DFT results

* gas-phase dissociative electron attachment e⁻ + Me2S2 → CH3SSCH2⁻ + H, parent molecule: dimethyl disulfide: PBE0-D3(BJ)//ωB97X-D3(BJ) (remark: not checked against measurements) thermochemical onset at 0 K 2.44 eV
* the gas-phase dissociative ionization e⁻ + SnHMe2 → SnHMe⁺ (rearranged) + CH3 + 2 e⁻: B2GP-PLYP-D3(BJ)//ωB97X-D3(BJ) (remark: not checked against measurements) thermochemical onset at 0 K 8.74 eV
* gas-phase dissociative ionization e⁻ + InH2Me → InH2⁺ + CH3 + 2 e⁻: r2SCAN-D4//ωB97X-D3(BJ) (remark: not checked against measurements) thermochemical onset at 0 K 9.26 eV
* the gas-phase dissociative electron attachment e⁻ + Hf(MeCp) → Hf + MeCp⁻: r2SCAN-D4//ωB97X-D3(BJ) (remark: not checked against measurements; an atom's spin-orbit lowering may be too small) thermochemical onset at 0 K 2.69 eV
* gas-phase dissociative ionization e⁻ + TiCpCl3 → TiCl3 + Cp⁺ + 2 e⁻: r2SCAN-D4//ωB97X-D3(BJ) (remark: not checked against measurements) thermochemical onset at 0 K 11.41 eV
* fragmentation of gaseous Ga(NCO)3 into Ga(NCO)2 and NCO⁻ upon electron capture: ωB97M-V//ωB97X-D3(BJ) (remark: not checked against measurements) thermochemical onset at 0 K 0.71 eV
* the gas-phase ion-pair formation e⁻ + BEt2 → BEt⁺ (rearranged) + C2H5⁻ + e⁻: B2GP-PLYP-D3(BJ)//ωB97X-D3(BJ) (remark: not checked against measurements) thermochemical onset at 0 K 11.85 eV
* gas-phase ion-pair formation e⁻ + GaH3(thf) → GaH2(thf)⁺ + H⁻ + e⁻, thf: tetrahydrofuran: ωB97M-V//ωB97X-D3(BJ) (remark: not checked against measurements) thermochemical onset at 0 K 7.96 eV
* ionizing electron collision that splits a free TiH molecule to give H + Ti⁺ + 2e: r2SCAN-D4//ωB97X-D3(BJ) (remark: not checked against measurements) thermochemical onset at 0 K 9.10 eV
* the gas-phase dissociative ionization e⁻ + ZrF(OH) → Zr(OH) + F⁺ + 2 e⁻: PBE0-D3(BJ)//ωB97X-D3(BJ) (remark: not checked against measurements; a ground state's spin is unsure) thermochemical onset at 0 K 24.17 eV
* ionizing electron–TiF4(PH3) collision producing TiF4 + PH3⁺ + 2e in the gas phase: PBE0-D3(BJ)//ωB97X-D3(BJ) (remark: not checked against measurements) thermochemical onset at 0 K 9.94 eV
* reaction Nb(O)H3(g) + e⁻ → Nb(O)H2(g) + H⁻(g): r2SCAN-D4//ωB97X-D3(BJ) (remark: not checked against measurements) thermochemical onset at 0 K 2.20 eV
* reaction AlHCl2(g) + e⁻ → AlHCl(g) + Cl⁻(g): ωB97M-V//ωB97X-D3(BJ) (remark: not checked against measurements) thermochemical onset at 0 K 1.53 eV
* the gas-phase dissociative ionization e⁻ + Mo(O)HCl → Mo(O)H⁺ + Cl + 2 e⁻: r2SCAN-D4//ωB97X-D3(BJ) (remark: not checked against measurements) thermochemical onset at 0 K 12.73 eV
* gas-phase ion-pair formation e⁻ + BiPh → Bi⁺ + Ph⁻ + e⁻: r2SCAN-D4//ωB97X-D3(BJ) (remark: not checked against measurements; an atom's spin-orbit lowering may be too small) thermochemical onset at 0 K 8.76 eV
* gas-phase ion-pair formation e⁻ + BH(NMe2) → BH⁻ + NMe2⁺ + e⁻: r2SCAN-D4//ωB97X-D3(BJ) (remark: not checked against measurements; a ground state's spin is unsure; the ion is taken intact, though it has a lower isomer) thermochemical onset at 0 K 13.04 eV
* gas-phase DEA reaction GeClI + e⁻ → GeCl⁻ + I: B2GP-PLYP-D3(BJ)//ωB97X-D3(BJ) (remark: not checked against measurements) thermochemical onset at 0 K 1.56 eV
* gas-phase dissociative ionization e⁻ + Si(OH)2(OMe)2 → Si(OH)(OMe)2 + OH⁺ + 2 e⁻: CCSD(T)//ωB97X-D3(BJ) (remark: not checked against measurements) thermochemical onset at 0 K 18.86 eV
* gas-phase dissociative electron attachment e⁻ + HfCl(OMe)2 → Hf(OMe)2⁻ + Cl: ωB97M-V//ωB97X-D3(BJ) (remark: not checked against measurements) thermochemical onset at 0 K 4.91 eV
* gas-phase dissociative electron attachment e⁻ + CuH(acac) → CuH + acac⁻, acac: acetylacetonato: B2GP-PLYP-D3(BJ)//ωB97X-D3(BJ) (remark: not checked against measurements) thermochemical onset at 0 K -0.69 eV
* gas-phase dissociative electron attachment e⁻ + SH(OMe) → S(OMe) + H⁻: r2SCAN-D4//ωB97X-D3(BJ) (remark: not checked against measurements) thermochemical onset at 0 K 2.46 eV
* gas-phase dissociative ionization e⁻ + n-C5H12 → CH3CH2CH2CH2CH2⁺ (rearranged) + H + 2 e⁻, parent molecule: pentane: CCSD(T)//ωB97X-D3(BJ) thermochemical onset at 0 K 11.27 eV
* the gas-phase ion-pair formation e⁻ + MoCpH(CO) → MoCp(CO)⁺ + H⁻ + e⁻: B2GP-PLYP-D3(BJ)//ωB97X-D3(BJ) (remark: not checked against measurements) thermochemical onset at 0 K 8.67 eV
* gas-phase dissociative ionization e⁻ + Hacac → CH3C(OH)CHCO⁺ + CH3 + 2 e⁻, parent molecule: acetylacetone (enol): B2GP-PLYP-D3(BJ)//ωB97X-D3(BJ) (remark: this method's mean absolute error is over its lab check's limit) thermochemical onset at 0 K 9.90 eV
* gas-phase dissociative electron attachment e⁻ + Si(allyl)(OMe)3 → Si(allyl)(OMe)2 + OCH3⁻: B2GP-PLYP-D3(BJ)//ωB97X-D3(BJ) (remark: not checked against measurements) thermochemical onset at 0 K 3.64 eV
* dissociative electron ionisation of an isolated WOI molecule giving neutral WO, I⁺ and 2 outgoing electrons: PBE0-D3(BJ)//ωB97X-D3(BJ) (remark: not checked against measurements; includes a large, rough spin-orbit shift; a ground state's spin is unsure) thermochemical onset at 0 K 13.72 eV
* Sb(CF3)2⁺ (isomerized) + CF3 + 2e⁻ channel in electron-impact ionization of gas-phase Sb(CF3)3: ωB97M-V//ωB97X-D3(BJ) (remark: not checked against measurements) thermochemical onset at 0 K 10.96 eV
* gas-phase dissociative ionization e⁻ + LaMeCl2 → LaMeCl + Cl⁺ + 2 e⁻: ωB97M-V//ωB97X-D3(BJ) (remark: not checked against measurements) thermochemical onset at 0 K 18.37 eV
* gas-phase dissociative ionization e⁻ + SnCl3(OEt) → SnCl3⁺ + OEt + 2 e⁻: r2SCAN-D4//ωB97X-D3(BJ) (remark: not checked against measurements; a structure keeps a stray imaginary mode) thermochemical onset at 0 K 11.58 eV
* the gas-phase dissociative electron attachment e⁻ + BMeCl2 → BMeCl⁻ + Cl: B2GP-PLYP-D3(BJ)//ωB97X-D3(BJ) (remark: not checked against measurements) thermochemical onset at 0 K 4.63 eV
* reaction SiHI2(g) + e⁻ → SiHI(g) + I⁻(g): r2SCAN-D4//ωB97X-D3(BJ) (remark: not checked against measurements) thermochemical onset at 0 K -0.79 eV
* gas-phase dissociative electron attachment e⁻ + SiEt3Cl → SiEt3 + Cl⁻: B2GP-PLYP-D3(BJ)//ωB97X-D3(BJ) (remark: not checked against measurements) thermochemical onset at 0 K 1.52 eV